ordered Mg$_{0.25}$Zn$_{0.75}$Se (P$\bar{4}$3m, no. 215); DFT-r2SCAN; direction-averaged optical dielectric constant: 5.787; mean long-wavelength refractive index: 2.406; Δn (n$_e$ − n$_o$): 0.000
Cs$_2$CdSnBr$_6$ (Fm$\bar{3}$m, no. 225); DFT-PBEsol; direction-averaged optical dielectric constant: 5.006; mean long-wavelength refractive index: 2.237; Δn (n$_e$ − n$_o$): 0.000
MgHg$_2$Be$_3$S$_6$ (Cm, no. 8); DFT-PBEsol; direction-averaged optical dielectric constant: 6.400; mean long-wavelength refractive index: 2.530
Zn$_4$SiGeO$_8$ (F$\bar{4}$3m, no. 216); DFT-r2SCAN; direction-averaged optical dielectric constant: 3.872; mean long-wavelength refractive index: 1.968; Δn (n$_e$ − n$_o$): 0.000
Ti$_2$N$_2$O (Cmc2$_1$, no. 36); DFT-r2SCAN; direction-averaged optical dielectric constant: 5.517; mean long-wavelength refractive index: 2.349
LiK2BiCl6 (R3), on the lattice of LiAg2BiCl6; HLE16; direction-averaged optical dielectric constant: 2.824; mean long-wavelength refractive index: 1.681; Δn (n$_e$ − n$_o$): 0.009
Mg$_4$InGaNb$_2$N$_8$ (Pm, no. 6); r2SCAN+D3(BJ)-ATM; direction-averaged optical dielectric constant: 5.396; mean long-wavelength refractive index: 2.323
SrInAlSe$_4$ (P4/nbm, no. 125); DFT-r2SCAN; direction-averaged optical dielectric constant: 5.465; mean long-wavelength refractive index: 2.338; Δn (n$_e$ − n$_o$): 0.283